Relaxed structures from a DFT study of the reaction S-H* + TiCl4 → S-TiCl3* + HCl (first ligand exchange) on Ge(100)-(2×1), with one SH and one H on each dimer, and every SH on the same side of the row

They can include metastable forms and reference structures, such as a clean host or a free molecule. Learned potentials proposed many of the starting structures, and made any amorphous part.

A slab (Cl4Ge56H24S4Ti), relaxed in r2SCAN+rVV10 with the first 32 atoms held:
89
Lattice="11.3135 0 0 0 11.3135 0 0 0 27.5" pbc="T T F"
H 3.677 0.849 6.008
H 9.332 0.846 6.002
H 4.809 1.98 6.006
H 10.468 1.982 6.001
H 0.847 3.673 6.001
H 6.505 3.678 6.008
H 1.982 4.81 6.002
H 7.637 4.81 6.006
H 3.674 6.501 6
H 9.333 6.506 6.008
H 4.812 7.637 6.001
H 10.465 7.64 6.005
H 0.85 9.334 6.009
H 6.503 9.33 6.001
H 1.98 10.467 6.006
H 7.641 10.466 6
Ge 2.828 0 6.938
Ge 8.485 0 6.938
Ge 0 2.828 6.938
Ge 5.657 2.828 6.938
Ge 2.828 5.657 6.938
Ge 8.485 5.657 6.938
Ge 0 8.485 6.938
Ge 5.657 8.485 6.938
Ge 1.414 1.414 8.353
Ge 7.071 1.414 8.353
Ge 4.243 4.243 8.353
Ge 9.899 4.243 8.353
Ge 1.414 7.071 8.353
Ge 7.071 7.071 8.353
Ge 4.243 9.899 8.353
Ge 9.899 9.899 8.353
Ge 11.293 0.022 9.761
Ge 8.511 2.805 9.757
Ge 2.806 2.85 9.764
Ge 0.022 5.634 9.755
Ge 5.634 5.678 9.759
Ge 2.847 8.466 9.76
Ge 8.461 8.51 9.762
Ge 5.676 11.292 9.756
Ge 4.241 1.407 11.089
Ge 7.075 4.242 11.079
Ge 9.902 7.07 11.08
Ge 1.411 9.9 11.092
Ge 9.906 1.418 11.257
Ge 1.409 4.244 11.256
Ge 4.237 7.07 11.252
Ge 7.065 9.905 11.256
Ge 5.676 2.813 12.442
Ge 8.495 5.649 12.442
Ge 0.006 8.47 12.451
Ge 2.827 11.31 12.463
Ge 8.485 0.009 12.709
Ge 11.311 2.839 12.727
Ge 2.814 5.666 12.715
Ge 5.639 8.491 12.709
Ge 1.496 1.342 14.018
Ge 7.005 1.499 14.022
Ge 4.333 4.165 13.968
Ge 9.818 4.335 14.021
Ge 7.155 7.003 13.97
Ge 1.327 7.154 14.034
Ge 9.975 9.817 13.978
Ge 4.148 9.973 14.024
Ge 3.413 2.281 15.241
Ge 6.197 5.132 15.233
Ge 5.177 0.482 15.281
Ge 7.974 3.357 15.296
Ge 10.774 6.193 15.294
Ge 8.996 7.973 15.267
Ge 2.286 9.017 15.306
Ge 0.494 10.796 15.269
H 5.588 0.059 16.688
H 8.37 3.016 16.735
H 11.138 5.819 16.738
H 2.663 8.619 16.742
H 4.977 6.911 16.867
S 10.838 0.066 17.193
S 2.738 3.042 17.296
H 3.532 4.142 17.295
S 5.55 5.776 17.314
S 8.343 8.653 17.295
H 7.536 7.585 17.481
H 0.647 0.507 17.792
Cl 5.922 2.491 18.358
Cl 3.063 11.294 18.369
Ti 4.084 1.728 19.325
Cl 2.957 3.203 20.5
Cl 5.016 0.608 20.963

A slab (Cl4Ge56H24S4Ti), relaxed in r2SCAN+rVV10 with the first 32 atoms held:
89
Lattice="11.3135 0 0 0 11.3135 0 0 0 27.5" pbc="T T F"
H 3.677 0.849 6.008
H 9.332 0.846 6.002
H 4.809 1.98 6.006
H 10.468 1.982 6.001
H 0.847 3.673 6.001
H 6.505 3.678 6.008
H 1.982 4.81 6.002
H 7.637 4.81 6.006
H 3.674 6.501 6
H 9.333 6.506 6.008
H 4.812 7.637 6.001
H 10.465 7.64 6.005
H 0.85 9.334 6.009
H 6.503 9.33 6.001
H 1.98 10.467 6.006
H 7.641 10.466 6
Ge 2.828 0 6.938
Ge 8.485 0 6.938
Ge 0 2.828 6.938
Ge 5.657 2.828 6.938
Ge 2.828 5.657 6.938
Ge 8.485 5.657 6.938
Ge 0 8.485 6.938
Ge 5.657 8.485 6.938
Ge 1.414 1.414 8.353
Ge 7.071 1.414 8.353
Ge 4.243 4.243 8.353
Ge 9.899 4.243 8.353
Ge 1.414 7.071 8.353
Ge 7.071 7.071 8.353
Ge 4.243 9.899 8.353
Ge 9.899 9.899 8.353
Ge 11.293 0.022 9.761
Ge 8.511 2.805 9.756
Ge 2.807 2.851 9.764
Ge 0.022 5.634 9.755
Ge 5.634 5.678 9.76
Ge 2.847 8.466 9.758
Ge 8.461 8.509 9.761
Ge 5.676 11.292 9.755
Ge 4.242 1.408 11.089
Ge 7.077 4.241 11.079
Ge 9.903 7.069 11.079
Ge 1.413 9.9 11.09
Ge 9.906 1.419 11.256
Ge 1.41 4.245 11.256
Ge 4.236 7.069 11.251
Ge 7.064 9.905 11.254
Ge 5.677 2.813 12.443
Ge 8.496 5.649 12.442
Ge 0.008 8.471 12.447
Ge 2.83 11.309 12.462
Ge 8.485 0.008 12.705
Ge 11.312 2.84 12.725
Ge 2.813 5.667 12.718
Ge 5.639 8.491 12.706
Ge 1.492 1.338 14.015
Ge 7.005 1.495 14.022
Ge 4.332 4.164 13.969
Ge 9.822 4.339 14.023
Ge 7.147 6.998 13.965
Ge 1.325 7.157 14.035
Ge 9.973 9.814 13.97
Ge 4.148 9.967 14.023
Ge 3.415 2.273 15.235
Ge 6.197 5.129 15.236
Ge 5.177 0.476 15.281
Ge 7.979 3.353 15.295
Ge 10.769 6.203 15.297
Ge 8.984 7.979 15.259
Ge 2.285 9.018 15.31
Ge 0.49 10.795 15.264
H 5.575 0.066 16.696
H 8.364 3.014 16.739
H 11.131 5.83 16.741
H 2.66 8.614 16.741
S 10.843 0.089 17.189
S 5.512 5.922 17.246
S 2.755 3.028 17.301
H 3.5 4.16 17.273
S 8.331 8.704 17.268
H 7.413 7.722 17.417
H 0.663 0.511 17.784
H 5.949 4.87 17.963
Cl 5.941 2.416 18.446
Cl 3.056 11.3 18.439
Ti 4.049 1.745 19.389
Cl 2.917 3.277 20.488
Cl 4.915 0.684 21.102

A slab (Cl4Ge56H24S4Ti), relaxed in r2SCAN+rVV10 with the first 32 atoms held:
89
Lattice="11.3135 0 0 0 11.3135 0 0 0 27.5" pbc="T T F"
H 3.677 0.849 6.008
H 9.332 0.846 6.002
H 4.809 1.98 6.006
H 10.468 1.982 6.001
H 0.847 3.673 6.001
H 6.505 3.678 6.008
H 1.982 4.81 6.002
H 7.637 4.81 6.006
H 3.674 6.501 6
H 9.333 6.506 6.008
H 4.812 7.637 6.001
H 10.465 7.64 6.005
H 0.85 9.334 6.009
H 6.503 9.33 6.001
H 1.98 10.467 6.006
H 7.641 10.466 6
Ge 2.828 0 6.938
Ge 8.485 0 6.938
Ge 0 2.828 6.938
Ge 5.657 2.828 6.938
Ge 2.828 5.657 6.938
Ge 8.485 5.657 6.938
Ge 0 8.485 6.938
Ge 5.657 8.485 6.938
Ge 1.414 1.414 8.353
Ge 7.071 1.414 8.353
Ge 4.243 4.243 8.353
Ge 9.899 4.243 8.353
Ge 1.414 7.071 8.353
Ge 7.071 7.071 8.353
Ge 4.243 9.899 8.353
Ge 9.899 9.899 8.353
Ge 11.293 0.018 9.756
Ge 8.503 2.81 9.763
Ge 2.808 2.853 9.756
Ge 0.02 5.637 9.759
Ge 5.638 5.678 9.761
Ge 2.855 8.461 9.761
Ge 8.46 8.506 9.759
Ge 5.675 11.293 9.759
Ge 4.241 1.418 11.086
Ge 7.067 4.246 11.101
Ge 9.891 7.068 11.088
Ge 1.414 9.894 11.082
Ge 9.896 1.407 11.244
Ge 1.426 4.254 11.247
Ge 4.259 7.076 11.259
Ge 7.057 9.888 11.251
Ge 0.004 8.472 12.444
Ge 2.834 11.305 12.44
Ge 5.654 2.825 12.465
Ge 8.48 5.662 12.473
Ge 0.008 2.829 12.676
Ge 2.842 5.673 12.714
Ge 5.651 8.491 12.748
Ge 8.469 11.301 12.694
Ge 1.486 1.341 13.961
Ge 6.984 1.463 14.003
Ge 4.305 4.162 14.026
Ge 9.845 4.302 13.98
Ge 1.359 7.165 14.009
Ge 9.958 9.81 13.975
Ge 4.141 9.988 14.032
Ge 7.162 7.01 14.067
Ge 8.019 3.29 15.239
Ge 6.245 5.052 15.239
Ge 10.85 6.128 15.243
Ge 0.471 10.827 15.224
Ge 5.125 0.528 15.287
Ge 3.337 2.276 15.258
Ge 9.101 7.905 15.285
Ge 2.244 9.066 15.267
H 5.483 0.205 16.742
H 8.361 2.961 16.699
H 11.186 5.771 16.699
Cl 5.561 8.456 16.748
H 2.531 8.748 16.731
S 11.123 0.207 17.248
S 2.538 2.697 17.3
H 10.112 10.627 17.32
S 5.838 5.218 17.498
S 8.747 8.292 17.487
H 3.708 3.133 17.805
H 7.107 5.566 17.793
H 10.031 8.031 17.8
Cl 2.808 6.229 18.13
Ti 4.604 7.461 18.5
Cl 3.657 9.259 19.351
Cl 5.876 6.919 20.212

A slab (Cl4Ge56H24S4Ti), relaxed in r2SCAN+rVV10 with the first 32 atoms held:
89
Lattice="11.3135 0 0 0 11.3135 0 0 0 27.5" pbc="T T F"
H 3.677 0.849 6.008
H 9.332 0.846 6.002
H 4.809 1.98 6.006
H 10.468 1.982 6.001
H 0.847 3.673 6.001
H 6.505 3.678 6.008
H 1.982 4.81 6.002
H 7.637 4.81 6.006
H 3.674 6.502 6
H 9.333 6.506 6.008
H 4.812 7.638 6.001
H 10.465 7.64 6.005
H 0.85 9.334 6.009
H 6.503 9.33 6.001
H 1.98 10.467 6.006
H 7.641 10.466 6
Ge 2.828 0 6.938
Ge 8.485 0 6.938
Ge 0 2.828 6.938
Ge 5.657 2.828 6.938
Ge 2.828 5.657 6.938
Ge 8.485 5.657 6.938
Ge 0 8.485 6.938
Ge 5.657 8.485 6.938
Ge 1.414 1.414 8.353
Ge 7.071 1.414 8.353
Ge 4.243 4.243 8.353
Ge 9.899 4.243 8.353
Ge 1.414 7.071 8.353
Ge 7.071 7.071 8.353
Ge 4.243 9.899 8.353
Ge 9.899 9.899 8.353
Ge 11.294 0.024 9.757
Ge 8.51 2.807 9.758
Ge 2.807 2.851 9.761
Ge 0.022 5.635 9.76
Ge 5.634 5.677 9.759
Ge 2.847 8.466 9.76
Ge 8.462 8.504 9.757
Ge 5.676 11.292 9.76
Ge 4.243 1.416 11.092
Ge 7.072 4.241 11.084
Ge 9.901 7.074 11.086
Ge 1.414 9.906 11.089
Ge 4.228 7.058 11.249
Ge 7.065 9.892 11.248
Ge 9.911 1.422 11.252
Ge 1.421 4.248 11.255
Ge 8.494 5.647 12.449
Ge 0.004 8.486 12.448
Ge 2.832 0.002 12.463
Ge 5.659 2.833 12.456
Ge 8.489 -0.001 12.684
Ge 0.012 2.841 12.72
Ge 2.811 5.667 12.733
Ge 5.638 8.472 12.699
Ge 1.495 1.343 14.025
Ge 7.014 1.482 13.979
Ge 4.318 4.176 14.024
Ge 9.835 4.332 14.018
Ge 7.145 6.993 13.985
Ge 1.317 7.169 14.033
Ge 9.975 9.837 13.977
Ge 4.147 9.946 14.007
Ge 5.19 0.462 15.233
Ge 3.442 2.241 15.242
Ge 6.246 5.079 15.238
Ge 9.006 7.972 15.234
Ge 8.001 3.308 15.261
Ge 10.769 6.2 15.296
Ge 2.284 9.023 15.303
Ge 0.513 10.798 15.274
Cl 2.709 5.609 16.489
H 5.535 0.138 16.697
H 8.335 2.958 16.717
H 2.662 8.684 16.749
H 11.067 5.856 16.759
H 5.571 6.845 17.212
S 11.242 0.222 17.299
S 8.438 8.737 17.272
S 5.942 5.575 17.447
S 3.064 2.581 17.475
H 10.525 10.432 17.601
H 8.263 7.52 17.819
H 4.108 1.854 17.907
Ti 3.347 5.04 18.627
Cl 1.328 4.734 19.445
Cl 3.727 7.092 19.379
Cl 4.601 3.835 20.03

A slab (Cl3Ge56H23S4Ti), relaxed in r2SCAN+rVV10 with the first 32 atoms held:
87
Lattice="11.3135 0 0 0 11.3135 0 0 0 27.5" pbc="T T F"
H 3.677 0.849 6.008
H 9.332 0.846 6.002
H 4.809 1.98 6.006
H 10.468 1.982 6.001
H 0.847 3.673 6.001
H 6.505 3.678 6.008
H 1.982 4.81 6.002
H 7.637 4.81 6.006
H 3.674 6.501 6
H 9.333 6.506 6.008
H 4.812 7.637 6.001
H 10.465 7.64 6.005
H 0.85 9.334 6.009
H 6.503 9.33 6.001
H 1.98 10.467 6.006
H 7.641 10.466 6
Ge 2.828 0 6.938
Ge 8.485 0 6.938
Ge 0 2.828 6.938
Ge 5.657 2.828 6.938
Ge 2.828 5.657 6.938
Ge 8.485 5.657 6.938
Ge 0 8.485 6.938
Ge 5.657 8.485 6.938
Ge 1.414 1.414 8.353
Ge 7.071 1.414 8.353
Ge 4.243 4.243 8.353
Ge 9.899 4.243 8.353
Ge 1.414 7.071 8.353
Ge 7.071 7.071 8.353
Ge 4.243 9.899 8.353
Ge 9.899 9.899 8.353
Ge 11.291 0.023 9.762
Ge 8.507 2.808 9.755
Ge 2.806 2.851 9.761
Ge 0.022 5.635 9.757
Ge 5.635 5.679 9.763
Ge 2.85 8.463 9.754
Ge 8.463 8.507 9.761
Ge 5.679 11.291 9.756
Ge 4.242 1.41 11.083
Ge 7.075 4.241 11.087
Ge 9.904 7.073 11.085
Ge 1.418 9.897 11.082
Ge 9.893 1.42 11.254
Ge 1.413 4.246 11.253
Ge 4.24 7.077 11.254
Ge 7.065 9.897 11.254
Ge 5.67 2.813 12.446
Ge 0.015 8.477 12.448
Ge 2.841 11.299 12.446
Ge 8.498 5.65 12.452
Ge 8.472 0.006 12.708
Ge 11.309 2.835 12.71
Ge 2.819 5.672 12.712
Ge 5.643 8.494 12.721
Ge 1.492 1.33 13.969
Ge 6.975 1.479 14.027
Ge 4.31 4.153 13.971
Ge 9.832 4.332 14.023
Ge 7.157 7.002 13.99
Ge 1.336 7.158 14.029
Ge 9.978 9.826 13.969
Ge 4.159 9.986 14.034
Ge 6.207 5.097 15.219
Ge 0.516 10.8 15.249
Ge 5.112 0.533 15.311
Ge 3.326 2.315 15.254
Ge 8 3.312 15.278
Ge 10.799 6.184 15.302
Ge 9.03 7.97 15.25
Ge 2.293 9.023 15.291
H 5.483 0.14 16.745
H 8.394 2.924 16.702
H 11.172 5.831 16.746
H 2.652 8.659 16.739
S 2.477 3.005 17.205
S 5.38 5.921 17.185
S 8.475 8.841 17.241
S 11.252 0.268 17.26
H 3.439 3.928 17.408
H 10.541 10.484 17.594
H 8.272 7.656 17.849
Cl 6.054 2.651 18.574
Cl 8.622 5.217 18.634
Ti 6.461 4.796 18.781
Cl 5.652 5.566 20.647

A slab (Cl3Ge56H23S4Ti), relaxed in r2SCAN+rVV10 with the first 32 atoms held:
87
Lattice="11.3135 0 0 0 11.3135 0 0 0 27.5" pbc="T T F"
H 3.677 0.849 6.008
H 9.332 0.846 6.002
H 4.809 1.98 6.006
H 10.468 1.982 6.001
H 0.847 3.673 6.001
H 6.505 3.678 6.008
H 1.982 4.81 6.002
H 7.637 4.81 6.006
H 3.674 6.501 6
H 9.333 6.506 6.008
H 4.812 7.637 6.001
H 10.465 7.64 6.005
H 0.85 9.334 6.009
H 6.503 9.33 6.001
H 1.98 10.467 6.006
H 7.641 10.466 6
Ge 2.828 0 6.938
Ge 8.485 0 6.938
Ge 0 2.828 6.938
Ge 5.657 2.828 6.938
Ge 2.828 5.657 6.938
Ge 8.485 5.657 6.938
Ge 0 8.485 6.938
Ge 5.657 8.485 6.938
Ge 1.414 1.414 8.353
Ge 7.071 1.414 8.353
Ge 4.243 4.243 8.353
Ge 9.899 4.243 8.353
Ge 1.414 7.071 8.353
Ge 7.071 7.071 8.353
Ge 4.243 9.899 8.353
Ge 9.899 9.899 8.353
Ge 11.291 0.024 9.762
Ge 8.507 2.808 9.757
Ge 2.806 2.851 9.761
Ge 0.022 5.634 9.757
Ge 5.635 5.679 9.763
Ge 2.851 8.464 9.755
Ge 8.462 8.506 9.761
Ge 5.678 11.291 9.757
Ge 4.24 1.409 11.084
Ge 7.075 4.243 11.089
Ge 9.902 7.07 11.085
Ge 1.419 9.899 11.081
Ge 9.895 1.42 11.255
Ge 1.413 4.245 11.255
Ge 4.241 7.075 11.256
Ge 7.065 9.896 11.254
Ge 5.665 2.815 12.445
Ge 0.014 8.477 12.443
Ge 8.496 5.652 12.457
Ge 2.837 11.3 12.45
Ge 8.473 0.004 12.707
Ge 11.309 2.836 12.715
Ge 2.819 5.671 12.714
Ge 5.646 8.492 12.724
Ge 1.492 1.332 13.979
Ge 6.977 1.483 14.019
Ge 4.314 4.156 13.976
Ge 9.828 4.332 14.027
Ge 7.161 7.002 14.002
Ge 1.334 7.16 14.025
Ge 9.981 9.824 13.969
Ge 4.157 9.983 14.033
Ge 6.204 5.102 15.233
Ge 5.114 0.535 15.301
Ge 3.329 2.318 15.26
Ge 7.995 3.31 15.282
Ge 10.803 6.183 15.302
Ge 9.037 7.966 15.262
Ge 2.292 9.021 15.292
Ge 0.513 10.799 15.253
H 5.491 0.146 16.738
H 8.392 2.897 16.697
H 11.196 5.833 16.74
H 2.653 8.652 16.738
H 8.016 9.805 16.948
S 2.494 2.964 17.228
S 5.351 5.917 17.184
S 11.218 0.229 17.27
S 8.534 8.631 17.358
H 3.505 3.815 17.491
H 10.508 10.429 17.561
Cl 8.686 5.265 18.482
Cl 6.119 2.718 18.642
Ti 6.541 4.872 18.76
Cl 5.825 5.686 20.645

A slab (Cl3Ge56H23S4Ti), relaxed in r2SCAN+rVV10 with the first 32 atoms held:
87
Lattice="11.3135 0 0 0 11.3135 0 0 0 27.5" pbc="T T F"
H 3.677 0.849 6.008
H 9.332 0.846 6.002
H 4.809 1.98 6.006
H 10.468 1.982 6.001
H 0.847 3.673 6.001
H 6.505 3.678 6.008
H 1.982 4.81 6.002
H 7.637 4.81 6.006
H 3.674 6.501 6
H 9.333 6.506 6.008
H 4.812 7.637 6.001
H 10.465 7.64 6.005
H 0.85 9.334 6.009
H 6.503 9.33 6.001
H 1.98 10.467 6.006
H 7.641 10.466 6
Ge 2.828 0 6.938
Ge 8.485 0 6.938
Ge 0 2.828 6.938
Ge 5.657 2.828 6.938
Ge 2.828 5.657 6.938
Ge 8.485 5.657 6.938
Ge 0 8.485 6.938
Ge 5.657 8.485 6.938
Ge 1.414 1.414 8.353
Ge 7.071 1.414 8.353
Ge 4.243 4.243 8.353
Ge 9.899 4.243 8.353
Ge 1.414 7.071 8.353
Ge 7.071 7.071 8.353
Ge 4.243 9.899 8.353
Ge 9.899 9.899 8.353
Ge 11.292 0.023 9.76
Ge 8.509 2.807 9.755
Ge 2.806 2.85 9.763
Ge 0.023 5.633 9.756
Ge 5.634 5.68 9.76
Ge 2.85 8.463 9.756
Ge 8.462 8.507 9.762
Ge 5.676 11.294 9.757
Ge 4.241 1.411 11.091
Ge 7.076 4.243 11.081
Ge 9.9 7.065 11.08
Ge 1.415 9.897 11.083
Ge 9.903 1.422 11.253
Ge 1.411 4.243 11.257
Ge 4.238 7.072 11.254
Ge 7.065 9.904 11.253
Ge 5.671 2.821 12.444
Ge 8.497 5.645 12.448
Ge 0.01 8.469 12.44
Ge 2.829 11.304 12.456
Ge 8.48 0.013 12.704
Ge 11.309 2.837 12.724
Ge 2.818 5.663 12.716
Ge 5.644 8.494 12.71
Ge 1.483 1.324 14.005
Ge 6.999 1.504 14.018
Ge 4.332 4.169 13.981
Ge 9.814 4.323 14.031
Ge 7.143 6.991 13.971
Ge 1.328 7.151 14.024
Ge 9.978 9.82 13.963
Ge 4.151 9.973 14.025
Ge 3.381 2.284 15.236
Ge 9 7.965 15.23
Ge 5.169 0.492 15.283
Ge 7.951 3.365 15.3
Ge 6.172 5.149 15.264
Ge 10.778 6.19 15.288
Ge 2.301 8.998 15.302
Ge 0.514 10.761 15.265
H 5.581 0.09 16.698
H 8.334 2.992 16.739
H 11.135 5.841 16.741
H 2.654 8.602 16.739
H 9.893 0.288 16.933
S 2.573 3.163 17.165
S 8.217 8.573 17.243
S 5.398 5.815 17.251
S 11.127 11.258 17.349
H 6.526 6.478 17.581
H 9.386 9.105 17.66
Cl 3.15 11.136 18.446
Cl 5.754 2.292 18.679
Ti 3.586 1.96 18.751
Cl 2.75 2.673 20.628

A slab (Cl3Ge56H23S4Ti), relaxed in r2SCAN+rVV10 with the first 32 atoms held:
87
Lattice="11.3135 0 0 0 11.3135 0 0 0 27.5" pbc="T T F"
H 3.677 0.849 6.008
H 9.332 0.846 6.002
H 4.809 1.98 6.006
H 10.468 1.982 6.001
H 0.847 3.673 6.001
H 6.505 3.678 6.008
H 1.982 4.81 6.002
H 7.637 4.81 6.006
H 3.674 6.502 6
H 9.333 6.506 6.008
H 4.812 7.638 6.001
H 10.465 7.64 6.005
H 0.85 9.334 6.009
H 6.503 9.33 6.001
H 1.98 10.467 6.006
H 7.641 10.466 6
Ge 2.828 0 6.938
Ge 8.485 0 6.938
Ge 0 2.828 6.938
Ge 5.657 2.828 6.938
Ge 2.828 5.657 6.938
Ge 8.485 5.657 6.938
Ge 0 8.485 6.938
Ge 5.657 8.485 6.938
Ge 1.414 1.414 8.353
Ge 7.071 1.414 8.353
Ge 4.243 4.243 8.353
Ge 9.899 4.243 8.353
Ge 1.414 7.071 8.353
Ge 7.071 7.071 8.353
Ge 4.243 9.899 8.353
Ge 9.899 9.899 8.353
Ge 11.289 0.022 9.758
Ge 8.5 2.808 9.759
Ge 2.812 2.853 9.762
Ge 0.029 5.634 9.756
Ge 5.633 5.674 9.764
Ge 2.851 8.457 9.756
Ge 8.462 8.51 9.757
Ge 5.675 11.298 9.759
Ge 4.247 1.423 11.097
Ge 7.059 4.233 11.098
Ge 9.908 7.075 11.073
Ge 1.412 9.891 11.075
Ge 9.896 1.419 11.249
Ge 7.063 9.901 11.248
Ge 1.431 4.255 11.256
Ge 4.232 7.058 11.258
Ge 8.501 5.651 12.426
Ge 0.015 8.47 12.448
Ge 2.832 11.299 12.431
Ge 5.655 2.825 12.499
Ge 8.472 0.007 12.701
Ge 0.006 2.844 12.689
Ge 5.635 8.488 12.698
Ge 2.822 5.667 12.756
Ge 1.483 1.331 13.956
Ge 6.999 1.476 14.042
Ge 9.844 4.335 13.986
Ge 7.163 7.009 13.956
Ge 9.975 9.831 13.958
Ge 4.15 9.976 14.003
Ge 4.305 4.161 14.074
Ge 1.335 7.171 14.054
Ge 6.288 5.094 15.209
Ge 9.025 7.965 15.223
Ge 0.496 10.817 15.242
Ge 5.151 0.474 15.298
Ge 3.346 2.222 15.277
Ge 8.045 3.315 15.272
Ge 10.783 6.183 15.287
Ge 2.281 9.06 15.29
H 5.489 0.037 16.724
H 8.459 3.012 16.711
H 11.075 5.817 16.745
H 2.651 8.76 16.745
Cl 2.827 5.845 16.898
H 5.393 6.933 17.083
S 11.159 0.21 17.259
S 2.508 2.553 17.324
S 8.436 8.734 17.257
S 5.977 5.761 17.407
H 10.417 10.42 17.497
H 8.31 7.518 17.82
Cl 5.773 2.796 17.978
Ti 3.956 4.177 17.984
Cl 3.499 4.505 20.08

A slab (Cl3Ge56H23S4Ti), relaxed in r2SCAN+rVV10 with the first 32 atoms held:
87
Lattice="11.3135 0 0 0 11.3135 0 0 0 27.5" pbc="T T F"
H 3.677 0.849 6.008
H 9.332 0.846 6.002
H 4.809 1.98 6.006
H 10.468 1.982 6.001
H 0.847 3.673 6.001
H 6.505 3.678 6.008
H 1.982 4.81 6.002
H 7.637 4.81 6.006
H 3.674 6.501 6
H 9.333 6.506 6.008
H 4.812 7.637 6.001
H 10.465 7.64 6.005
H 0.85 9.334 6.009
H 6.503 9.33 6.001
H 1.98 10.467 6.006
H 7.641 10.466 6
Ge 2.828 0 6.938
Ge 8.485 0 6.938
Ge 0 2.828 6.938
Ge 5.657 2.828 6.938
Ge 2.828 5.657 6.938
Ge 8.485 5.657 6.938
Ge 0 8.485 6.938
Ge 5.657 8.485 6.938
Ge 1.414 1.414 8.353
Ge 7.071 1.414 8.353
Ge 4.243 4.243 8.353
Ge 9.899 4.243 8.353
Ge 1.414 7.071 8.353
Ge 7.071 7.071 8.353
Ge 4.243 9.899 8.353
Ge 9.899 9.899 8.353
Ge 11.29 0.022 9.763
Ge 8.512 2.804 9.755
Ge 2.807 2.851 9.762
Ge 0.02 5.636 9.756
Ge 5.634 5.677 9.761
Ge 2.846 8.469 9.759
Ge 8.463 8.51 9.762
Ge 5.679 11.288 9.753
Ge 4.246 1.406 11.08
Ge 7.081 4.239 11.079
Ge 9.905 7.076 11.085
Ge 1.412 9.903 11.095
Ge 4.237 7.075 11.249
Ge 9.897 1.415 11.261
Ge 1.406 4.243 11.252
Ge 7.068 9.905 11.256
Ge 5.689 2.796 12.434
Ge 8.494 5.654 12.442
Ge 2.831 0.006 12.456
Ge 0.012 8.476 12.462
Ge 8.477 0.007 12.725
Ge 11.304 2.838 12.721
Ge 2.814 5.666 12.704
Ge 5.642 8.497 12.706
Ge 4.322 4.142 13.926
Ge 1.488 1.345 14.007
Ge 9.814 4.335 14.019
Ge 7.143 6.999 13.973
Ge 1.336 7.146 14.037
Ge 9.973 9.819 13.996
Ge 4.155 9.984 14.013
Ge 6.995 1.495 14.052
Ge 3.386 2.308 15.248
Ge 6.163 5.117 15.206
Ge 5.14 0.497 15.306
Ge 7.975 3.362 15.307
Ge 10.782 6.183 15.295
Ge 9.001 7.958 15.258
Ge 2.31 9.008 15.291
Ge 0.532 10.782 15.258
H 5.481 0.053 16.728
H 8.376 3.04 16.748
H 11.136 5.815 16.742
H 2.677 8.659 16.74
S 5.278 6.009 17.078
S 2.853 3.334 17.202
S 0.009 0.272 17.282
S 8.429 8.738 17.278
H 7.867 7.59 17.71
H 10.805 10.434 17.753
H 2.616 2.22 17.922
Cl 5.969 2.394 18.325
Ti 5.238 4.45 18.726
Cl 6.917 5.16 19.966
Cl 3.546 4.799 20.089
